First-principles data

- ordered Sn0.4Ge0.6Se0.2Te0.8 in Cm, no. 8: PET-OMAD-S (machine-learned potential) shear modulus (Hill average) 21.85 GPa, Young's modulus (Hill average) 54.83 GPa, Poisson's ratio (Hill average) 0.255, longitudinal speed of sound in a polycrystal 3.245 km/s, transverse speed of sound in a polycrystal 1.861 km/s, elastic Debye temperature 203.9 K
- ordered Sc0.5Al0.5N in P4/mmm, no. 123: PBE shear modulus (Hill average) 166.5 GPa, Young's modulus (Hill average) 396.3 GPa, energy of mixing from ScN and AlN in the Fm-3m structure 182.9 meV/atom, Poisson's ratio (Hill average) 0.190, longitudinal speed of sound in a polycrystal 10.33 km/s, transverse speed of sound in a polycrystal 6.393 km/s
- ordered Hf0.5Zr0.125Ti0.375S2 in P-3m1, no. 164: MACE-MPA-0+D3(BJ) (machine-learned potential) shear modulus (Hill average) 24.72 GPa, Young's modulus (Hill average) 61.41 GPa, elastic constant C11 152.8 GPa, elastic constant C12 32.63 GPa, elastic constant C13 10.40 GPa, elastic constant C33 35.50 GPa
- Ga5N2Sb3 in C2: MACE-MPA-0 (machine-learned potential) shear modulus (Hill average) 21.13 GPa, Young's modulus (Hill average) 56.08 GPa, highest zone-centre vibration of the computed cell 376.6 cm⁻¹, Poisson's ratio (Hill average) 0.327, longitudinal speed of sound in a polycrystal 3.744 km/s, transverse speed of sound in a polycrystal 1.898 km/s
- FeCo3Pd2 in P3m1: EAM (force field) shear modulus (Hill average) 54.84 GPa, Young's modulus (Hill average) 148.8 GPa, elastic constant C11 251.9 GPa, elastic constant C12 155.0 GPa, elastic constant C13 114.7 GPa, elastic constant C33 279.8 GPa
- Ti6CN5 in C2/m, no. 12: PET-MAD-S 1.6 (machine-learned potential) shear modulus (Hill average) 160.4 GPa, Young's modulus (Hill average) 396.4 GPa, Poisson's ratio (Hill average) 0.236
- WSi3C4 in P3m1, no. 156: PET-MAD-S 1.6 (machine-learned potential) shear modulus (Hill average) 104.6 GPa, Young's modulus (Hill average) 271.1 GPa, elastic constant C11 407.4 GPa, elastic constant C12 130.3 GPa, elastic constant C13 101.2 GPa, elastic constant C33 515.8 GPa
- SnGeSi10 in Pm, no. 6: MACE-MPA-0 (machine-learned potential) shear modulus (Hill average) 41.76 GPa, Young's modulus (Hill average) 106.7 GPa, highest zone-centre vibration of the computed cell 424.8 cm⁻¹, energy of mixing from GeSi5 and SnSi5 in the Pm structure 4.552 meV/atom